r2SCAN+rVV10 predicts that tetragonal P42/nmc Hf$_{0.5}$Zr$_{0.5}$O$_{2}$ co-doped with La on 12.5% of cation sites and F on 6.25% of anion sites (stress-free, Hf$_{14}$Zr$_{14}$La$_{4}$O$_{60}$F$_{4}$ SQS supercell, one configuration) (remark: not checked against measurements; the tetragonal cell is distorted, and is tetragonal only on average) has a mean high-frequency relative permittivity of 4.70.
HSE06 hybrid DFT predicts that Zn/Mo co-substituted Pca2₁ ZrO$_{2}$ (Zn on 6.25% of cation sites, Mo on 6.25% of cation sites) (stress-free, Zr$_{28}$Zn$_{2}$Mo$_{2}$O$_{64}$ SQS supercell, one configuration) (remark: not checked against measurements) has a mean high-frequency relative permittivity of 4.76.
r2SCAN meta-GGA gives cation–anion codoped Pca2₁ ZrO$_{2}$ (La on 3.12% of cation sites, H on 1.56% of anion sites) (stress-free, Zr$_{31}$LaO$_{63}$H SQS supercell, one configuration) (remark: not checked against measurements) a mean high-frequency relative permittivity of 5.03.
r2SCAN+rVV10 predicts that tetragonal (P42/nmc) HfO$_{2}$ co-doped with 3.12 at.% Mg and 6.25 at.% Ta (cation basis) (stress-free, Hf$_{29}$Ta$_{2}$MgO$_{64}$ SQS supercell, one configuration) (remark: not checked against measurements; the tetragonal cell is distorted, and is tetragonal only on average; the cell is held, and may deform if free) has a mean high-frequency relative permittivity of 4.76.